DFT results

We ran PBE0-D3(BJ) on r²SCAN+rVV10 geometries on the reaction Si-O + NH3 → Si-NH2 + H-O of one molecule with one Si-O bond in Y₂Si₂O₇ (amorphous) (for one 1.61 Å Si–O bond chosen for a low-energy transition state, attacked Si bonded to 4 O, leaving O bonded to 1 Si and 2 Y at 88° and 141° to that bond) (remark: a learned potential made the glass) and found that its theoretical gap of the cell at Γ (before the molecule comes) is 6.71 eV and its theoretical gap of the cell at Γ (with the molecule beside it, before it reacts) is 6.74 eV. When the reaction Al-N + H2 → Al-H + H-N of one molecule with one Al-N bond in Al₃O₃N (amorphous) (attack at Al with 2 O and 2 N nearest neighbors, breaking a typical 1.85 Å bond to N, which has 4 Al neighbors and bond angles of 85°, 107° and 125° with that bond) is calculated with PBE0-D3(BJ) on r²SCAN+rVV10 geometries (remark: a learned potential made the glass; the attacked bond doesn't fully break), the theoretical gap of the cell at Γ (at the transition state) is 5.46 eV and the theoretical gap of the cell at Γ (in the product) is 5.42 eV. When the reaction Ge-O + NH3 → Ge-NH2 + H-O of one molecule with one Ge-O bond in GeO₂ (amorphous) (at a typical bond (1.76 Å): attacked Ge neighbours O 1.76, O 1.76, O 1.76, O 1.77 Å, leaving O to 2 Ge at 126° to the bond) is calculated with PBE0-D3(BJ) on r²SCAN+rVV10 geometries (remark: a learned potential made the glass; the highest of 2 saddles; a higher saddle may lie on the way), the theoretical gap of the cell at Γ (at the transition state) is 5.40 eV. We ran PBE0-D3(BJ) on r²SCAN+rVV10 geometries on the reaction Si-O + HCl → Si-Cl + H-O of one molecule with one Si-O bond in Hf₂Si₂O₅N₂ (amorphous) (attack on Si with 4 O ligands, at one bond of length 1.58 Å selected for a low TS, leaving O attached to 1 Si and 1 Hf at 139° relative to the bond) (remark: a learned potential made the glass) and found that its theoretical gap of the cell at Γ (before the molecule comes) is 4.85 eV. When the reaction Si-O + HCl → Si-Cl + H-O of one molecule with one Si-O bond in BPSG with an atomic ratio B:P:Si = 3:2:14 (modeled as Si₂₈B₆P₄O₇₅) (one bond selected for low E_TS, r = 1.61 Å, CN(attacked Si) = 4 O, CN(leaving O) = 2 Si, θ(Si–O–Si) = 140°) is calculated with PBE0-D3(BJ) on r²SCAN+rVV10 geometries (remark: the glass is a bond-switching model), the theoretical gap of the cell at Γ (before the molecule comes) is 7.63 eV and the theoretical gap of the cell at Γ (with the molecule beside it, before it reacts) is 7.72 eV. We ran PBE0-D3(BJ) on r²SCAN+rVV10 geometries on the reaction Te-O + NH3 → Te-NH2 + H-O of one molecule with one Te-O bond in TeO₂ (amorphous) (attack on Te bonded to 4 O, cleaving one typical 1.99 Å bond to O that bridges 2 Te at 126°) (remark: a learned potential made the glass; a higher saddle may lie on the way) and found that its theoretical gap of the cell at Γ (at the transition state) is 4.58 eV. We ran PBE0-D3(BJ) on r²SCAN+rVV10 geometries on the reaction Zr-O + H2 → Zr-H + H-O of one molecule with one Zr-O bond in Zr₂Al₂O₇ (amorphous) (reaction at one typical 2.16 Å bond, where the attacked Zr has 6 O ligands and the departing O binds 1 Al and 2 Zr at 117° and 125° to that bond) (remark: a learned potential made the glass) and found that its theoretical gap of the cell at Γ (before the molecule comes) is 6.10 eV and its theoretical gap of the cell at Γ (with the molecule beside it, before it reacts) is 6.08 eV. When the reaction Si-N + HCl → Si-Cl + H-N of one molecule with one Si-N bond in hydrogenated amorphous silicon carbonitride (SiCN:H) with 21% H (modelled as Si46N32C26H28) (at one 1.73 Å bond picked as typical, with the attacked Si bonded to 2 N and 2 C, and the leaving N to 3 Si at angles of 121° and 122° to the bond) is calculated with PBE0-D3(BJ) on r²SCAN+rVV10 geometries (remark: the glass is a bond-switching model; this glass's gap and easiest reactions may be those of defects), the theoretical gap of the cell at Γ (before the molecule comes) is 4.64 eV and the theoretical gap of the cell at Γ (with the molecule beside it, before it reacts) is 4.62 eV.